Calculated properties

Ta3Ir5 (space group Cmmm); DFT-PBE; calculated energy band gap: 0.00 eV
Th2ReC3 (space group Immm); DFT-r2SCAN; calculated energy band gap: 0.00 eV
tetragonal double perovskite Sr₂ZnWO₆; DFT-r2SCAN; calculated energy band gap: 3.41 eV
BaCrF₄ (barium chromium fluoride) (space group Cmc2₁); r2SCAN+U; calculated energy band gap: 2.06 eV
Bi₂Cu₇S₇ (bismuth copper sulfide) (space group P3m1); DFT-r2SCAN; calculated energy band gap: 0.00 eV
Cs2MgSn (space group Cmcm); DFT-HSE06; calculated energy band gap: 0.69 eV
BeScAlS₄ (beryllium scandium aluminum sulfide) (space group Pnma); r2SCANh; calculated energy band gap: 2.42 eV
Rb2SrBr2Cl2 (space group I212121), no spin; r2SCAN+rVV10; calculated energy band gap: 4.90 eV